Computed values

vacancy-ordered double perovskite cesium hexabromoplatinate [Fm3̄m], vanadium-for-Pt substitution, 1 in 4 / PBEsol / calculated gap between filled and empty levels 0.000 eV
InAl3NAs3 [Cm], neutral In-on-As antisite (site 1 of 2), 32-atom cell / PBEsol / calculated gap between filled and empty levels 0.000 eV
As₄Cd₂SbTa [Pmm2] / rev-vdW-DF2 / calculated gap between filled and empty levels 0.000 eV
schafarzikite-type zinc antimonite, Cu-for-Zn substitution, 1 in 4 / HSE06 / calculated gap between filled and empty levels 3.619 eV / net spin moment of the cell 1 μB / largest spin moment on one atom 0.747 μB
ordered Cd₀.₆Hg₀.₄S₀.₆Se₀.₄ [R3m] / rev-vdW-DF2 / calculated gap between filled and empty levels 0.000 eV
CuMgP [Pnma], neutral Mg vacancy, 24-atom cell / PBEsol / calculated gap between filled and empty levels 0.000 eV
Pb₅S₄Se₃Sn₂ [C2], As-for-S substitution (site 1 of 4), 1 in 8 / rev-vdW-DF2 / calculated gap between filled and empty levels 0.000 eV
GaSb (gallium antimonide), Te-for-Sb substitution, 1 in 16 / RPBE+D3 / calculated gap between filled and empty levels 0.000 eV
MoSSe [P3m1], neutral Mo vacancy (site 1 of 4), 36-atom cell / LDA / calculated gap between filled and empty levels 0.000 eV
ordered Cd₀.₅Zn₀.₅O [Cm], neutral Zn vacancy, under +3% of biaxial strain in the (10-10) plane (on the ordered crystal's own axes), 36-atom cell / LDA (remark: doubtful: the moment doesn't fit the electron count, so bands are partly filled on this k-mesh) / calculated gap between filled and empty levels 0.000 eV
2H-indium arsenide, under -2% of biaxial strain in the (0001) plane / PBEsol / calculated gap between filled and empty levels 0.000 eV
BaTiO₃ (BTO) [Pm], neutral O vacancy (next to 2 Ti), 30-atom cell / HSE06 / calculated gap between filled and empty levels 0.000 eV / largest spin moment on one atom 0.295 μB
ordered Cd₀.₅Hg₀.₅Se₀.₅Te₀.₅ [R3m], As-for-Se substitution, 1 in 7 / PBEsol / calculated gap between filled and empty levels 0.000 eV
ordered In₀.₅Al₀.₅P₀.₅Sb₀.₅ [P3m1], neutral Al antisite on the P site, 36-atom cell / PBEsol (remark: doubtful: the moment doesn't fit the electron count, so bands are partly filled on this k-mesh) / calculated gap between filled and empty levels 0.000 eV
In4Sb3As [P-43m], neutral As-on-Sb antisite, 32-atom cell / PW91 / calculated gap between filled and empty levels 0.000 eV
HfS₂Se₂Sn [P3m1], Bi-for-Sn substitution, 1 in 4 / PBE+D3(BJ) (remark: doubtful: the moment doesn't fit the electron count, so bands are partly filled on this k-mesh) / calculated gap between filled and empty levels 0.000 eV
Al3AsSb2 [P-4m2], neutral Al interstitial, 24-atom cell / revTPSS / calculated gap between filled and empty levels 0.000 eV
TaAs₂ (tantalum diarsenide) [C2/m], Nb-for-Ta substitution, 25% Nb / PBE / calculated gap between filled and empty levels 0.000 eV
Ge₅Si₆Sn [P3m1], neutral native Sn interstitial, 36-atom cell / PBEsol / calculated gap between filled and empty levels 0.000 eV
Si (silicon), substitutional Li impurity, 1 in 32 / PBEsol (remark: doubtful: the moment doesn't fit the electron count, so bands are partly filled on this k-mesh) / calculated gap between filled and empty levels 0.000 eV
chalcopyrite copper indium diselenide, neutral Cu vacancy, 32-atom cell / PBEsol / calculated gap between filled and empty levels 0.000 eV
ordered Cd₀.₅Hg₀.₅S₀.₅Se₀.₅ [R3m], Zn-for-Cd substitution, 1 in 7 / AM05 / calculated gap between filled and empty levels 0.120 eV
GeSb2S2Te2 [R3m], Mg substituting for Sb (next to 3 S and 3 Te), 1 in 8 / rev-vdW-DF2 / calculated gap between filled and empty levels 0.000 eV
ordered InSe₀.₅S₀.₅ [P6₃mc], N-for-S substitution, 1 in 8 / HSE06 / calculated gap between filled and empty levels 0.601 eV / net spin moment of the cell 1 μB / largest spin moment on one atom 0.506 μB